DFT results

the first transition state in the aqueous cleavage of the Si-O bond of Si(CH3)2(OH)-OSiH3 (a cluster model of a low-k organosilicate) by HF with HCl, 3 further explicit waters, etchant at 1 mol/L, its parts already together, associative path; at this point: Si-F forms and H transfer / ωB97M-V/SMD//B3LYP-D4 / Wiberg bond index of the Si–O bond to the leaving group 0.73 / partial charge on the central Si from IAO population analysis 1.67 e / IAO partial charge of the leaving oxygen atom -1.00 e / Wiberg index for the partially formed Si-F bond 0.21
wurtzite aluminum nitride (#186), Mg_Al–Be_Al center, charge -1, spin 1/2, about Cs symmetry, nucleus: Al with 4 N at 1.87 to 1.90 Å, 1.9 Å from the atom with the most spin, mean of 2 alike / DD-PBE0 on HSE06 geometries / ²⁷Al quadrupolar coupling constant 3.40 MHz / integrated spin magnetization in the atom's Voronoi volume -0.002 electrons
hexagonal Al3Ir (#194), freestanding (10-10) thin film (t = 1.94 nm), 16 atomic layers, both faces Al-terminated, 300 K, current along [1-210] / PBEsol + non-self-consistent spin-orbit coupling on rescaled r2SCAN geometries (remark: not checked against measurements; partly reconstructed from the ideal cut) / ballistic-limit G/W (chemical potential shift Δμ = -0.2 eV) 11.2 G₀/nm / ballistic-limit G/W (chemical potential shift Δμ = -0.1 eV) 10.2 G₀/nm / ballistic-limit G/W (chemical potential shift Δμ = +0.1 eV) 8.90 G₀/nm / ballistic-limit G/W (chemical potential shift Δμ = +0.2 eV) 7.81 G₀/nm
Sb_n cluster (n = 6) adsorbed on a 1T-phase HfS2 monolayer, lowest form found, unreacted with the surface / rev-vdW-DF2 (remark: the same calculation in r2SCAN+rVV10 missed its lab check) / energy gain per atom on clustering of isolated adatoms (positive if clustering is favourable) 1.73 eV / dissociation energy for loss of one atom as an isolated adatom 1.65 eV / binding energy per atom relative to free atoms (positive = bound) 2.52 eV / fragmentation energy into adsorbed clusters of 4 and 2 atoms 1.16 eV / fragmentation energy into adsorbed clusters of 3 and 3 atoms 1.19 eV